Task: estimate the DFT (PBE) result for ScInN<sub>2</sub> (#12) (remark: without LO-TO splitting).
Answer: highest phonon wavenumber at q = 0 (without LO–TO splitting) 566 1/cm

Q: What does PET-MAD-S 1.6 (machine-learned potential) give for SrCdSbF (#129) (remark: without LO-TO splitting)?
A: The highest phonon wavenumber at q = 0 (without LO–TO splitting) is 243 1/cm.

Task: estimate the PET-OMat-S (machine-learned potential) result for FePtSi<sub>2</sub> (#4) (remark: without LO-TO splitting).
Answer: highest phonon wavenumber at q = 0 (without LO–TO splitting) 377 1/cm

Q: What does MACE-MPA-0 (machine-learned potential) give for NbMo (#10) (remark: without LO-TO splitting)?
A: The highest phonon wavenumber at q = 0 (without LO–TO splitting) is 237 1/cm.

Task: estimate the MACE-MPA-0 (machine-learned potential) result for SrZn2Si2 (Imm2) (remark: without LO-TO splitting).
Answer: highest phonon wavenumber at q = 0 (without LO–TO splitting) 290 1/cm

Task: estimate the DFT (PBE) result for YSc4N5 (I4/m) (remark: without LO-TO splitting).
Answer: highest phonon wavenumber at q = 0 (without LO–TO splitting) 554 1/cm

Q: What does DFT (PBE) give for CuNiTe<sub>2</sub> (#164) (remark: without LO-TO splitting)?
A: The highest phonon wavenumber at q = 0 (without LO–TO splitting) is 176 1/cm.

Task: estimate the PET-MAD-S 1.6 (machine-learned potential) result for Ag<sub>2</sub>CuAl<sub>2</sub> (#71) (remark: without LO-TO splitting).
Answer: highest phonon wavenumber at q = 0 (without LO–TO splitting) 281 1/cm

Q: What does PET-OMat-S (machine-learned potential) give for PdAuSn8 (C222) (remark: without LO-TO splitting)?
A: The highest phonon wavenumber at q = 0 (without LO–TO splitting) is 148 1/cm.

Task: estimate the DFT (PBEsol) result for CoCu (P-6m2) (remark: without LO-TO splitting).
Answer: highest phonon wavenumber at q = 0 (without LO–TO splitting) 279 1/cm

Q: What does PBE+D3(BJ) give for Sn<sub>3</sub>ZnO<sub>4</sub> (#25) (remark: without LO-TO splitting)?
A: The highest phonon wavenumber at q = 0 (without LO–TO splitting) is 537 1/cm.

Q: What does DFT (PBEsol) give for MnZnF<sub>2</sub>Cl<sub>2</sub> (#65) (remark: without LO-TO splitting)?
A: The highest phonon wavenumber at q = 0 (without LO–TO splitting) is 395 1/cm.

Task: estimate the Stillinger-Weber (force field) result for Hg<sub>2</sub>Zn<sub>3</sub>S<sub>4</sub>Se (#44) (remark: without LO-TO splitting).
Answer: highest phonon wavenumber at q = 0 (without LO–TO splitting) 447 1/cm

Q: What does PET-MAD-S 1.6 (machine-learned potential) give for In3Ga2P3As2 (Imm2) (remark: without LO-TO splitting)?
A: The highest phonon wavenumber at q = 0 (without LO–TO splitting) is 348 1/cm.

Q: What does MACE-MPA-0 (machine-learned potential) give for CoPd<sub>2</sub>Ni (#25) (remark: without LO-TO splitting)?
A: The highest phonon wavenumber at q = 0 (without LO–TO splitting) is 222 1/cm.

Q: What does PET-OMAD-S+D3(BJ) (machine-learned potential) give for Na<sub>3</sub>Cl<sub>2</sub>I (#164) (remark: without LO-TO splitting)?
A: The highest phonon wavenumber at q = 0 (without LO–TO splitting) is 226 1/cm.

Q: What does DFT (PBE) give for Li<sub>4</sub>Cl<sub>3</sub>Br (#166) (remark: without LO-TO splitting)?
A: The highest phonon wavenumber at q = 0 (without LO–TO splitting) is 379 1/cm.

Task: estimate the DFT (PBEsol) result for Cd<sub>5</sub>HgSe<sub>3</sub>Te<sub>3</sub> (#8) (remark: without LO-TO splitting).
Answer: highest phonon wavenumber at q = 0 (without LO–TO splitting) 181 1/cm

Q: What does PET-OMAD-S (machine-learned potential) give for AlB<sub>2</sub>P<sub>2</sub>As (#156) (remark: without LO-TO splitting)?
A: The highest phonon wavenumber at q = 0 (without LO–TO splitting) is 726 1/cm.

Task: estimate the DFT (PBEsol) result for RuFe2Pd (P4/mmm) (remark: not the ground state; without LO-TO splitting).
Answer: highest phonon wavenumber at q = 0 (without LO–TO splitting) 237 1/cm

Task: estimate the DFT (PBE) result for AgCuCl<sub>2</sub> (#156) (remark: without LO-TO splitting).
Answer: highest phonon wavenumber at q = 0 (without LO–TO splitting) 237 1/cm

Q: What does SevenNet-l3i5 (machine-learned potential) give for TiMoP<sub>2</sub> (#44) (remark: without LO-TO splitting)?
A: The highest phonon wavenumber at q = 0 (without LO–TO splitting) is 375 1/cm.

Task: estimate the PET-OMat-S (machine-learned potential) result for Ge<sub>5</sub>STe<sub>4</sub> (#8) (remark: without LO-TO splitting).
Answer: highest phonon wavenumber at q = 0 (without LO–TO splitting) 237 1/cm

Q: What does DFT (PBEsol) give for ZrWC2 (P-6m2) (remark: without LO-TO splitting)?
A: The highest phonon wavenumber at q = 0 (without LO–TO splitting) is 700 1/cm.